DFT results

We ran ωB97X-D3(BJ) on the gas-phase protolysis InCl3 + CH3OH → In(CH3O)Cl2 + HCl and found that its In-O distance (new bond in the first product) is 1.95 Å, its In-O Mayer bond order (new bond in the first product) is 1.00, its Hirshfeld charge on the In in the first product is 0.72 e, its H-Cl distance (new bond in the second product) is 1.28 Å and its H-Cl Mayer bond order (new bond in the second product) is 0.99. We ran rev-vdW-DF2 on the reaction MoH* + H* → Mo* + H2* on Si-terminated hexagonal MoSi2(10-11) (remark: this method puts whole depositions too far uphill) and found that its reaction energy (each species adsorbed separately) is 0.60 eV. When B substituting for one Si atom in the topmost atomic layer of Si-terminated C54 TiSi2(111) (cell edges a₀ < b₀ < c₀) is calculated with BEEF-vdW on rescaled rev-vdW-DF2 geometries (remark: the same calculation in rev-vdW-DF2 missed its lab check on pure metals; the clean surface is partly reconstructed), the substitution energy (B taken from gaseous BH3 minus 3/2 H2, Si returned to solid Si) is -0.11 eV and the segregation energy (from the like site 4.4 Å deep, negative if this site is favored) is -0.62 eV. When a Hf atom (bonded to 4 F, and to 3 O of the surface) of intact adsorbed HfF4 on amorphous Al2O3 with a surface OH density of 7.2 nm⁻² (surface coverage 0.90 nm⁻²) is calculated with HSE06 ΔSCF on r2SCAN+rVV10 geometries (remark: not checked against measurements; one small patch, and a learned potential made the glass; the surface is metastable, as it has a lower form; a bond of the surface opens; less sure for a transition metal in a compound), the core-level Hf 4f7/2 binding-energy shift (relative to Hf bonded to 4 F in gaseous HfF4) is -3.15 eV. When CH3NHCH2CH2N(CH3)CH3 adsorbed on the (111) facet of CoSi2 with Si as the terminating layer is calculated with detailed balance with unit sticking on rev-vdW-DF2 (remark: this method missed its lab check on binding energies), the log10 of the desorption rate constant in s⁻¹ (200 °C) is 2.2, the log10 of the desorption rate constant in s⁻¹ (300 °C) is 5.2 and the log10 of the desorption rate constant in s⁻¹ (400 °C) is 7.3. When the ligand-exchange equilibrium [Si(H2SiO4)(OH)3]⁻ + H4SiO4 ⇌ [Si(H2SiO4)(H3SiO4)(OH)2]⁻ + H2O in water (ligand, in any protonation state: silicate) is calculated with r2SCAN-D4/SMD//B3LYP-D4 with no outer waters (remark: not checked against measurements, and ωB97M-V/SMD's mean absolute error on binding constants is 8.1 log units), the log10 of the equilibrium constant at 25 °C is 5.0. When CH3N(CH3)CH2CHCH2 on the mixed nickel/silicon-terminated NiSi (111) surface is calculated with detailed balance with unit sticking on rev-vdW-DF2 (remark: this method missed its lab check on binding energies), the log10 of the desorption rate constant in s⁻¹ (200 °C) is -4.3, the log10 of the desorption rate constant in s⁻¹ (300 °C) is -0.1 and the log10 of the desorption rate constant in s⁻¹ (400 °C) is 2.9. When perovskite-phase CaTiO3 with 2 tantalum substituted for titanium and 1 calcium vacancy for every 8 formula units (lowest-energy configuration found, zero stress, space group P1, pseudocubic axes with a ≤ b ≤ c) is calculated with r2SCAN+rVV10 (remark: this method missed its lab check; the cell is polar, so this may be a frozen ferroelectric's response), the soft-mode frequency along a is 82 cm-1, the soft-mode frequency along b is 109 cm-1, the soft-mode frequency along c is 217 cm-1, the soft-mode share of the ionic permittivity along a is 0.14, the soft-mode share of the ionic permittivity along b is 0.16 and the soft-mode share of the ionic permittivity along c is 0.10. We ran rev-vdW-DF2 on a missing W atom in an unsupported single layer of 2H-WSe2 under an in-plane biaxial tensile strain of 2% (remark: such values missed their lab check) and found that its transition level above valence band (-1/-2) is 1.74 eV, its transition level below conduction band (-1/-2) is -0.38 eV and its transition level relative to the vacuum level (-1/-2) is -3.66 eV. We ran r2SCAN meta-GGA on a Ga atom (bonded to 4 O; 2.92 Å from the defect) at an O vacancy (charge 0; the missing O was bonded to 2 In and 1 Ga; nearest metals In at 2.2 Å, In at 2.3 Å, Ga at 2.9 Å, In at 3.0 Å and Zn at 3.4 Å) in amorphous phase of In-Ga-Zn-O with 2:3:1 cation stoichiometry (remark: not checked against measurements; a learned potential made the glass; it may ionize in a larger cell; with the core hole its sign may differ) and found that its initial-state Ga 1s binding-energy shift (relative to its element's mean in the defect-free film) is 0.22 eV and its initial-state Ga 1s binding-energy shift (relative to the same atom without the defect) is 0.24 eV. We ran rev-vdW-DF2 on the reaction Al(Me-amd)(CH3)* → Al(Me-amd)* + CH3* on Rh(111) (Me-amd: N,N'-dimethylacetamidinate) (remark: this method missed its lab check; no saddle, as the path falls straight to the products) and found that its energy of the proposed path's top above the adsorbed reactant is 0.70 eV. When an ordered monolayer of the phosphonic acid C11H25O4P (R-PO(OH)2 → RPO3H* + ½ H2, R = 11-hydroxyundecyl) on bare (0001)-oriented cobalt surface (grafting density 3.17 molecules/nm², 1 per simulation cell) is calculated with rev-vdW-DF2 (remark: this kind of calculation missed its lab check), the monolayer thickness (from the uncoated surface's top atom to the molecules', not counting H) is 11.2 Å. We ran rev-vdW-DF2 on atomic N adsorbed on H-covered Ru(0001) (1 ML H in fcc sites) (coverage of 0.99 nm⁻²) (remark: at best metastable, as a reacted form is lower in r2SCAN+rVV10; a bond of the surface opens) and found that its shortest bond from adsorbate N to surface Ru is 1.95 Å. When the reaction O-H* + Hf(OtBu)4 → O-Hf(OtBu)3* + tBuOH (Hf(OtBu)4 = tetrakis(tert-butoxo)hafnium) on OH-terminated amorphous Ta2O5 (4.7 OH nm⁻²) (1.27 nm² surface unit cell, gas-phase pressure of 10 Pa) is calculated with transition-state theory on rev-vdW-DF2//r2SCAN+rVV10 (remark: this method missed its lab check on sticking probabilities; a higher saddle may lie on the way; a lower path may exist; crowded by its periodic images; one patch of a glass that a learned potential made; the slab has a lower form), the Arrhenius activation energy of the reaction from the adsorbed state (250 °C) is 0.05 eV, the log10 of the rate constant of the reaction from the adsorbed state in s⁻¹ (250 °C) is 11.4, the log10 of the reverse rate constant in s⁻¹ (250 °C) is 12.9 and the log10 of the reaction probability per collision (250 °C) is 0.0. We ran rev-vdW-DF2 on CH3CH(CH2)CH3 adsorbed on Al-terminated θ-CuAl2(001) (surface cell area 1.46 nm²) (remark: not checked against measurements; lies above a mixture of thinner and denser layers in rev-vdW-DF2) and found that its mean formation energy per adsorbate (2.1 per nm², against CH4(g) and H2(g)) is 1.94 eV. We ran scalar-relativistic PBE0 on a pair of neutral Ti and Bi atoms in vacuum (lowest-lying state found, measured from the free-atom dissociation limit) (remark: not checked against measurements; lacks spin-orbit coupling, which matters here) and found that its interaction energy (1.1 Å apart) is 134.3 eV, its interaction energy (1.2 Å apart) is 91.01 eV, its interaction energy (1.3 Å apart) is 61.01 eV, its interaction energy (1.4 Å apart) is 40.92 eV, its interaction energy (1.5 Å apart) is 27.56 eV and its interaction energy (1.6 Å apart) is 18.18 eV. When the reaction O-H* + HfCl4 → O-HfCl3* + HCl at a full inhibitor layer of butanal (bound by butanal + H* → C4H9O*; 3.0 per nm²), less one molecule per cell, on hydroxylated m-ZrO2(-111) with 4.5 × 10¹⁴ bridging OH/cm² (1.33 nm² supercell) is calculated with rev-vdW-DF2//r2SCAN+rVV10 (remark: not checked against measurements), the reaction energy (from the separated reactants to the separated products) is -1.23 eV. When the gas-phase dissociative ionization e⁻ + AlMe(iBu) → Al(iBu)⁺ + CH3 + 2 e⁻ is calculated with r2SCAN-D4//ωB97X-D3(BJ) (remark: not checked against measurements), the thermochemical threshold energy at 0 K is 9.03 eV. We ran transition-state theory on rev-vdW-DF2//r2SCAN+rVV10 on tricarbonyl(trimethylenemethane)ruthenium adsorbed on a full inhibitor layer of (dimethylamino)trimethylsilane (bound by SiMe3(NMe2) + H* → SiC3H9* + C2H7N; 2.8 per nm²) on OH-terminated amorphous SiO2 (4.1 OH nm⁻²) (1.45 nm² surface unit cell, gas-phase pressure of 10 Pa) (remark: not checked against measurements; one patch of a glass that a learned potential made; the slab has a lower form; with estimated vibrations) and found that its log10 of the equilibrium fractional coverage by the intact molecule, ignoring reactions (250 °C) is -10.1. We ran HSE06 hybrid DFT on interstitial C in zinc-blende SiGe in F-43m (an ordered alloy, net spin 0 μB at charge 0 and 1 μB at charge -1) (remark: such energies were too low in their lab check) and found that its vertical emission energy if radiative (electron capture at charge 0) is 0.17 eV, its vertical photoionization energy (electron release from charge -1) is 0.39 eV, its vertical emission energy if radiative (hole capture at charge -1) is 0.70 eV and its vertical photoionization energy (hole release from charge 0) is 0.92 eV. When N on O's site next to interstitial F in bixbyite In2O3 in Ia-3 (charge -1, spin 1/2, about C1 symmetry, nucleus: F with 4 In at 2.22 to 2.41 Å and 4 O at 2.44 to 2.53 Å, part of the defect, 4.14 Å from the atom with the most spin) is calculated with DD-PBE0 on HSE06 geometries (remark: a lower, rearranged state exists), the isotropic ¹⁹F hyperfine coupling a is -4.40 MHz, the axial ¹⁹F hyperfine coupling b (A∥ = a + 2b) is 0.63 MHz and the net spin on the atom (in its Voronoi cell) is -0.001 electrons. When one Hf atom on free-standing monolayer 1H-WSe2 with one Se vacancy in the upper face is calculated with RPBE on r2SCAN+rVV10 geometries (remark: not checked against measurements; from below, a trap on the path costs more to leave; assumes that the spin changes freely; leaving the opening costs more), the barrier to pass through the sheet from where it lands (from above) is 4.30 eV and the barrier to pass through the sheet from where it lands (from below) is 0.28 eV. When the reaction Ru(tmm)(CO)3 → Ru(tmm)(CO)2* + CO* (Ru(tmm)(CO)3 = tricarbonyl(trimethylenemethane)ruthenium) at a full inhibitor layer of butylphosphonic acid (bound by BuPO3H2 → PC4H10O3* + ½ H2; 5.4 per nm²) on Cu (111), bare (1.48 nm² supercell) is calculated with r2SCAN+rVV10 (remark: not checked against measurements; a higher saddle may lie on the way; a surface atom is drawn up, over an unknown barrier; an unconfirmed saddle; the inhibitors move aside, over an unknown barrier), the transition-state energy (relative to the separated reactants) is 2.99 eV, the activation barrier (from the adsorbed state) is 3.37 eV and the shift of the transition-state energy by the inhibitor (inhibited less uninhibited surface, each at its best site) is 3.75 eV. When the surface reaction cyclo[CCCHCHCH]* → CHCHCHCC* on a RuAl(100) surface terminated by Al is calculated with harmonic transition-state theory on rev-vdW-DF2 (remark: this method missed its lab check on barriers), the log10 of the forward rate constant in s⁻¹ (200 °C) is -5.1, the log10 of the forward rate constant in s⁻¹ (300 °C) is -1.9, the log10 of the forward rate constant in s⁻¹ (400 °C) is 0.4 and the log10 of the backward rate constant in s⁻¹ (300 °C) is 9.4. We ran HSE06 band edges on the r2SCAN+rVV10 line-up on a tetragonal BaTiO3(001) film (space group P4mm) between two short-circuited SrO-terminated SrRuO3(001) electrodes (9 cation planes thick, ending in TiO2, cubic perovskite SrRuO3 strained to fit the film, abrupt single-domain model, polarity named as it started) (remark: this method missed its lab check; the film is so thin that its interfaces distort its middle; the film lost most of its polarization as it relaxed) and found that its electron barrier (interface that the polarization points away from) is 1.17 eV, its electron barrier (interface that the polarization points toward) is 1.08 eV, its hole barrier (interface that the polarization points away from) is 2.12 eV and its hole barrier (interface that the polarization points toward) is 2.20 eV. We ran DD-r2SCAN on a B dopant on a C site next to a vacancy on the C sublattice in 3C-SiC in F-43m (lowest formation energy configuration for each q) (remark: not checked against measurements) and found that its transition level above valence band (+1/0) is 2.11 eV, its pressure coefficient of the transition level's height above the valence band (+1/0) is -5 meV/GPa and its pressure coefficient of the transition level's depth below the conduction band (+1/0) is 3 meV/GPa. We ran r2SCAN meta-GGA on ZnO (P63mc) with I on 6.25% of the O sites (2.6×10²¹ cm⁻³) (periodic array of neutral dopants, at the undoped r2SCAN lattice) (remark: the same calculation in HSE06 missed its lab check) and found that its change from spin-orbit coupling in the optical effective mass (undoped host with as many electrons in rigid bands) is 0.0 %. When the reaction HfI4 → HfI3* + I* at a full inhibitor layer of butylphosphonic acid (bound by BuPO3H2 → PC4H10O3* + ½ H2; 5.4 per nm²) on bare W(110) (1.48 nm² cell) is calculated with rev-vdW-DF2//r2SCAN+rVV10 (remark: not checked against measurements; from a constrained structure, not a true saddle), the transition-state energy (relative to the separated reactants) is 7.77 eV, the activation barrier (from the adsorbed state) is 8.34 eV and the shift of the transition-state energy by the inhibitor (inhibited less uninhibited surface, each at its best site) is 12.47 eV. We ran HSE06 on r2SCAN+rVV10 geometries on Pca2₁ ZrO2 with 12.5% Te on the cation sites (no applied stress, one quasirandom Zr28Te4O64 supercell, single-domain homogeneous reversal, Pbcm-mediated, O crossing from one side of the cation planes to the other) and found that its calculated band gap (at the transition state) is 4.33 eV. When a free-standing 0.62 nm thick (100) film of Ag in Fm-3m (3 atomic layers, 300 K, current along [011]) is calculated with RPBE on rescaled r2SCAN geometries (remark: not checked against measurements), the ballistic conductance per width (Fermi level shifted by -0.2 eV) is 6.51 G₀/nm, the ballistic conductance per width (Fermi level shifted by -0.1 eV) is 6.91 G₀/nm, the ballistic conductance per width (Fermi level shifted by +0.1 eV) is 7.43 G₀/nm and the ballistic conductance per width (Fermi level shifted by +0.2 eV) is 7.68 G₀/nm. When the reaction HfCl4 → HfCl3* + Cl* at a full inhibitor layer of butanethiol (bound by BuSH + OH* → C4H9S* + H2O; 5.7 per nm²), less one molecule per cell, on Co native oxide surface model: wurtzite CoO(0001), 5.7 OH/nm², all bridging (1.40 nm² surface unit cell, gas-phase pressure of 10 Pa) is calculated with transition-state theory on rev-vdW-DF2//r2SCAN+rVV10 (remark: not checked against measurements; from a constrained structure, not a true saddle; the top may be a constrained point on the way into the layer; this method nearly closes the oxide's gap; with estimated vibrations), the log10 of the rate constant of the reaction from the adsorbed state in s⁻¹ (250 °C) is -0.1. We ran r2SCAN+rVV10 on polar orthorhombic (Pca21) ZrO2 with Al on 6.25% of the cation sites and compensating vacancies on 1.56% of the O sites (stress-free, one quasi-random Zr30Al2O63 cell, uniform polarization reversal with the polar and spacer layers swapping roles) (remark: this method missed its lab check; real films switch at far lower fields) and found that its intrinsic coercive field from the path's steepest slope (forward) is 4.8 MV/cm and its intrinsic coercive field from the path's steepest slope (backward) is 2.6 MV/cm.